- wurtzite ZnO with Be on 25% of the cation sites, (0001) film at -3% biaxial strain, one quasi-random Zn36Be12O48 cell, uniform polarization reversal through the layered hexagonal structure: r²SCAN+rVV10 (remark: not checked against measurements; the band's highest image may be no saddle) switching barrier 309.0 meV per formula unit
- gaseous IrMeCl3, name: trichloro(methyl)iridium: G0W0@ωB97X-D3(BJ)//ωB97X-D3(BJ) (remark: not checked against measurements) binding energy of occupied level 7 (counted from the highest, with levels of like energy grouped) 12.3 eV, binding energy of occupied level 8 (counted from the highest, with levels of like energy grouped) 12.3 eV, binding energy of occupied level 9 (counted from the highest, with levels of like energy grouped) 12.9 eV, binding energy of occupied level 10 (counted from the highest, with levels of like energy grouped) 13.1 eV, binding energy of occupied level 11 (counted from the highest, with levels of like energy grouped) 13.3 eV, binding energy of occupied level 12 (counted from the highest, with levels of like energy grouped) 13.7 eV
- rhombohedral LaAlO<sub>3</sub> (space group #167), Ca<sub>La</sub>–F<sub>O</sub> center, charge-state-specific ground-state geometry: HSE (remark: rough, as the host's stress is far from linear; depends on the cell's size; not checked against measurements) change in formation energy at a hydrostatic volume change of -1.5% (charge 0) -30 meV, change in formation energy at a hydrostatic volume change of +1.5% (charge 0) 25 meV, change in formation energy at +2% biaxial strain in the (001) plane (charge 0) 423 meV
- the reaction cyclo[C(CH3)CH2CH2CH2CH]* → cyclo[C(CH3)CH2CH2CHCH]* + H* on Si-terminated ZrSi2(021) (axes c < a < b): harmonic transition-state theory on rev-vdW-DF2 (remark: this method missed its lab check on barriers) log10 of the forward rate constant in s⁻¹ (200 °C) 4.4, log10 of the forward rate constant in s⁻¹ (300 °C) 5.9, log10 of the forward rate constant in s⁻¹ (400 °C) 7.0, log10 of the backward rate constant in s⁻¹ (300 °C, per site at unit coverages) 2.8, log10 of the reaction probability per collision from the gas (300 °C) -3.1
- SiO<sub>2</sub>(101) (α-cristobalite, 4.9 single silanols/nm²), band of the Si-O stretch of OH bonded to Si (mixed with the motion of the slab's own bonds; 2 modes per cell) at the reacting site before the step O-HfBr3* + H → O-HfBr2* + HBr (earlier: HfBr4 binds at O-H and loses Br as HBr), 1.6 nm² supercell: r²SCAN+rVV10 (remark: such values missed their lab check in r2SCAN+rVV10) harmonic wavenumber of the band's lowest mode 930 cm-1, harmonic wavenumber of the band's highest mode 962 cm-1, harmonic wavenumber (as seen by a field normal to the surface) 945 cm-1, harmonic wavenumber (as seen by a field parallel to the surface) 955 cm-1
- ordered Ga<sub>0.75</sub>Al<sub>0.25</sub>P (space group #215), point defect Mn<sub>i</sub>, ordered alloy: HSE (remark: a lower state may be missing; this method missed its lab check on levels) zero phonon line (hole capture at charge +1) 1.32 eV, relaxation energy (hole capture at charge +1) 0.15 eV, mean phonon energy (hole capture at charge +1) 33 meV, lower bound on the Huang Rhys factor (hole capture at charge +1) 4.4, classical barrier to nonradiative capture (hole capture at charge +1) 2.37 eV, emission peak if radiative (hole capture at charge +1) 1.18 eV
- O vacancy in the near-interface region of amorphous Al<sub>2</sub>O<sub>3</sub> on a single WSe<sub>2</sub> layer, in a-Al<sub>2</sub>O<sub>3</sub>, 5.8 Å from interface 1, site bonded to 4 Al, E<sub>F</sub> at the monolayer WSe<sub>2</sub> VBM, referenced to molecular O<sub>2</sub>: HISS (remark: one site in one model; an unsure charge correction; a lower structure may be missing; not checked against measurements) formation energy (charge +2) 2.43 eV
- reaction Ru(chd)(CO)3* → Ru(cyclo[CH2CHCHCHCHCH])(CO)3* + H* on Al-terminated RuAl(100) precovered with 22.3 Ru per nm², 1.61 nm² cell, chd: 1,3-cyclohexadiene: optB88-vdW//rev-vdW-DF2 (remark: the same calculation in rev-vdW-DF2 missed its lab check on clean surfaces' barriers; the surface itself rearranges; the layer rearranges into a higher form than its reference, and a lower one may exist; an adsorbate's ring lies on the surface, and has nearly left its metal; it may split as it lands; the program warned about an electronic state; the search may have missed a lower arrangement of the layer; further bonds break past the saddle) activation barrier from the adsorbed reactant 0.34 eV